DFT results

At the r²SCAN+rVV10 level, the reaction Ru(tmm)(CO)3 → C7H5O3Ru* + H* (by C-H scission; Ru(tmm)(CO)3 = tricarbonyl(trimethylenemethane)ruthenium) at a full inhibitor layer of p-toluidine (bound by toluidine → C7H8N* + ½ H2; 1.9 per nm²) on bare Ru(0001) (1.57 nm² cell) (remark: the inhibitors move aside, over an unknown barrier) shows a net Bader charge of the reacting C atom at the TS of -0.37 e and a net Bader charge of the reacting H atom at the TS of -0.05 e.